Computed values

bare CoSi2(111), ending in a Si-Co-Si trilayer, surface Co atom (bonded to H and 7 Si; 0.5 Å below the adsorbate-free surface's top heavy atom; one of 2 alike) beside reacted trisilylamine (split into H7NSi3 (on Co and Si), H (on Co) and H (on Co and Si)), coverage 0.91 per nm² | r2SCAN ΔSCF on r2SCAN+rVV10 geometries (remark: its lab check passed, but had no case like this; its calibration, in a metal, may not carry over; other products may be lower) | core-level Co 2p3/2 binding energy (from the Fermi level, calibrated to one measured line) 778.53 eV
the reaction Ru(CH2CHCHCH2)* + O* → Ru(CH2CHCHCH)* + OH* on Ru(0001) | optB88-vdW//rev-vdW-DF2 (remark: this method puts whole depositions too far uphill) | reaction energy (each species adsorbed separately) 0.47 eV
α-cristobalite SiO2(101) with 4.9 single silanols per nm², etch step (*O)3Hf(OH) + HF(g) → (*O)3HfF + H2O(g) (HF replacing OH; Hf in place of the reacting Si atom), 1.63 nm² cell | RPBE//r2SCAN+rVV10 (remark: r2SCAN+rVV10 missed its lab check on barriers; a barrierless path may exist; a higher saddle may lie on the way; the saddle covers only a later part of the step) | activation barrier (from the start of the path) 0.28 eV | transition-state energy (relative to the separated reactants) -0.87 eV | overall barrier (largest rise from any state to a later one, desorption included) 0.50 eV
Br* + SiH<sub>4</sub>* → HBr* + SiH<sub>3</sub>* on Si-terminated NbSi<sub>2</sub>(10-12) | harmonic transition-state theory on optB88-vdW//rev-vdW-DF2 (remark: the same calculation in rev-vdW-DF2 missed its lab check on barriers; the surface itself rearranges; a lower path, on which other bonds change too, may exist; only an estimate, as no saddle converged) | log10 of the forward rate constant in s⁻¹ (200 °C, per site at unit coverages) -4.8 | log10 of the forward rate constant in s⁻¹ (300 °C, per site at unit coverages) -1.6 | log10 of the forward rate constant in s⁻¹ (400 °C, per site at unit coverages) 0.7 | log10 of the backward rate constant in s⁻¹ (300 °C, per site at unit coverages) 6.9
first transition state in the aqueous cleavage of the Si-O bond of Si(OH)2-O in the ring Si(OH)2O(SiH2O)4 (a cluster model of SiO2) by HF2⁻, 3 further explicit waters, etchant at 1 mol/L, associative path; at this point: Si-F forms | B3LYP-D4/C-PCM | Si-O distance (bond to the leaving group) 1.652 Å | magnitude of the imaginary frequency 126 cm-1 | Si-F distance (forming bond) 2.104 Å | angle between the forming bond and the bond to the leaving group 82 degrees
adsorbed C atom on TaSi<sub>2</sub>(10-12) with Si termination, 1.0 × 10¹⁴ C atoms/cm², lowest-energy position | rev-vdW-DF2 | largest displacement of a host atom 0.48 Å | strain energy of the host lattice 1.04 eV
gas-phase negative ion formation via e⁻ + GaHBr → GaBr + H⁻ | PBE0-D3(BJ)//ωB97X-D3(BJ) (remark: not checked against measurements) | thermochemical threshold energy at 0 K 0.41 eV
otherwise H-covered 4H-SiC(0001) with bilayer steps, reaction SiH2Cl* + H* → SiH2* + HCl(g) (elimination from an adsorbed fragment; the group's Cl leaves with the other site's H, and its Si atom bonds to that site) at an atom of a step's edge and a top atom bonded to it (C-SiH2Cl and Si-H), 2.62 nm² cell | ωB97M-V//r2SCAN+rVV10 (remark: not checked against measurements) | activation barrier (from the start of the path) 3.21 eV | reverse barrier (from the adsorbed products) 0.51 eV
the first intermediate in the aqueous cleavage of the B-N bond of B(OH)2-NHSiH3 (a cluster model of SiBN) by HF, 3 further explicit waters, etchant at 1 mol/L, associative path; at this point: adduct | ωB97M-V/SMD//B3LYP-D4 | B-N Wiberg bond order (bond to the leaving group) 0.81 | intrinsic atomic orbital charge on the central B 0.90 e | intrinsic atomic orbital charge on the leaving N -1.04 e | B-F Wiberg bond order (new bond) 0.69
h-BN-like bulk AlN (layers kept flat) with 25 cat.% Sc overall and alternating Sc-containing and Sc-free basal planes, Al<sub>36</sub>Sc<sub>12</sub>N<sub>48</sub> supercell, zero stress | HSE06 on r2SCAN+rVV10 geometries (remark: this method missed its lab check) | computed band gap (counting any defect levels) 3.54 eV
C15 CaPt<sub>2</sub> (space group Fd-3m), r2SCAN-relaxed structure | DFT (r2SCAN) | mean Fermi velocity 5.45 ×10⁵ m/s
the reaction CH2NH* → CH2N* + H* on Al/Ir-terminated IrAl(110) | rev-vdW-DF2 (remark: not checked against measurements) | reaction energy (each species adsorbed separately) -0.32 eV